Simulation summary

Task: estimate the DFT (r2SCAN) result for the (001) Co3Pb5Ge surface (C2/m, No. 12).
Answer: electron work function 3.94 eV

Q: What does r2SCAN+rVV10 give for CaPb2Br6 (R-3m)?
A: The incompressibility is 16 GPa.

Q: What does hybrid DFT (HSE06) give for Cs8MnAu8I15Br8 (P1, No. 1)?
A: The calculated band gap Eg is 0.00 eV.

Task: estimate the DFT (r2SCAN) result for v_Si^{×} in sodium metasilicate (Na2SiO3) (Cmc2_1, No. 36).
Answer: total magnetic moment change ΔM upon vacancy formation 2 μ_B